{"formula": "In3Al2P4Sb", "sg": "Imm2", "xc": "PET-OMAD-S (machine-learned potential)", "remark": "without LO-TO splitting", "highest optical phonon frequency at Γ [cm-1]": 406}
{"formula": "Ir3Nb", "sg": "Pm-3m, No. 221", "case": "+2.25% biaxial strain in the (001) plane", "xc": "SevenNet-l3i5 (machine-learned potential)", "remark": "without LO-TO splitting", "highest optical phonon frequency at Γ [cm-1]": 170}